reaction Hf(Cp)* + H* → Hf* + CpH* on Si-terminated HfSi(210) (axes b < c < a) by r²SCAN+rVV10//rev-vdW-DF2 (remark: this method puts whole depositions too far uphill) → ΔE_rxn (species adsorbed separately) 2.48 eV
SiBr2Cl2* → SiBrCl2* + Br* on Si-terminated TiSi(210) (b < c < a) by RPBE//rev-vdW-DF2 (remark: not checked against measurements) → ΔE_rxn (species adsorbed separately) -1.40 eV
amorphous HfO2 surface with an OH density of 6.7 nm⁻², reaction OH* + Hacac → acac* + H2O (Hacac = acetylacetone (enol)), simulation cell cross-section 1.19 nm² by r²SCAN+rVV10 (remark: not checked against measurements; one patch of a glass that a learned potential made) → reaction energy from the separated reactants to the adsorbed products -1.30 eV, overall reaction energy, separated reactants to separated products -0.57 eV, energy cost of desorbing the volatile by-product 0.73 eV
hydroxylated ZrO2(-111) in the monoclinic phase, with 4.5 bridging OH/nm², reaction O-H* + MoO2Cl2 → O-MoO2Cl* + HCl at a full inhibitor layer of butanal (bound by butanal + H* → C4H9O*; 3.0 per nm²), less one molecule per cell,, simulation cell cross-section 1.33 nm² by HSE06-D3(BJ)//r²SCAN+rVV10 (remark: not checked against measurements; other bonds change too) → overall reaction energy, separated reactants to separated products -0.95 eV
reaction SiOC(CH3)(CHC(CH3)(O))* → acac* + Si* on Si-terminated MnP-type RhSi(011) (axes b < a < c), acac: acetylacetonate by r²SCAN+rVV10//rev-vdW-DF2 (remark: not checked against measurements) → ΔE_rxn (species adsorbed separately) 0.17 eV
Ru(0001) with a terrace Cl density of 6.0 per nm², etch step *RuCl + *Cl → RuCl2(g) (the Ru is an adatom, and takes Cl from the terrace), 1.01 nm^2 surface supercell by r²SCAN+rVV10 (remark: not checked against measurements) → ΔEr for forming the adsorbed products, before they desorb 0.08 eV, reaction energy to the adsorbed product in its lowest form found -0.54 eV
amorphous SiO2 surface with an OH density of 4.1 nm⁻², reaction [C2H3O2]* + HfCp(NMe2)3 → NMe2* + [C2H3O2]Hf(C5H5)(NMe2)2 (HfCp(NMe2)3 = (cyclopentadienyl)tris(dimethylamido)hafnium) at a full inhibitor layer of acetic acid (bound by AcOH + OH* → C2H3O2* + H2O; 3.4 per nm²), less one molecule per cell,, simulation cell cross-section 1.45 nm² by r²SCAN+rVV10 (remark: not checked against measurements; one patch of a glass that a learned potential made; the slab has a lower form) → reaction energy from the separated reactants to the adsorbed products -0.95 eV
reaction HCOOH* → HCO* + OH* on Mo(110) precovered with 1.7 PhEt per nm², 1.75 nm² cell, PhEt: ethylbenzene by RPBE//rev-vdW-DF2 (remark: not checked against measurements; the search may have missed a lower arrangement of the layer) → ΔE_rxn (species adsorbed separately) -1.25 eV
dissociation of adsorbed SiH2SiH2 into 2 adsorbed SiH2 on the Si-terminated Mo3Si(110) surface by r²SCAN+rVV10//rev-vdW-DF2 (remark: not checked against measurements) → ΔE_rxn (species adsorbed separately) -0.06 eV
otherwise H-covered Si(001) with a (2×1) reconstruction, reaction C(CH3)3* → H* + CH2C(CH3)2(g) (β-hydride elimination; the group's β H atom goes to the Si atom that bore the alkyl) at the two atoms of one dimer (Si-C(CH3)3 and Si-H), periodic surface cell, 2.36 nm² by r²SCAN+rVV10 (remark: not checked against measurements) → overall reaction energy, products separated 1.35 eV
the reaction Ta((CH3)3CN)* → TaN* + CH3C(CH3)CH3* on N-terminated ε-TaN(10-11) by rev-vdW-DF2 (remark: this method puts whole depositions too far uphill) → ΔE_rxn (species adsorbed separately) -0.71 eV
amorphous WO3 with 4.1 OH per nm² (a model of tungsten's native oxide), reaction O-[C5H13O2Si]* + Hf(NMe2)4 → O-Hf(NMe2)3* + [C5H13O2Si]NMe2 (Hf(NMe2)4 = tetrakis(dimethylamido)hafnium) at a full inhibitor layer of trimethoxy(propyl)silane (bound by Si(nPr)(OMe)3 + H* → SiC5H13O2* + CH4O; 2.0 per nm²), less one molecule per cell,, 1.46 nm² cell by rev-vdW-DF2//r²SCAN+rVV10 (remark: not checked against measurements; one patch of a glass that a learned potential made; the separated products may be too high) → overall reaction energy, separated reactants to separated products -0.40 eV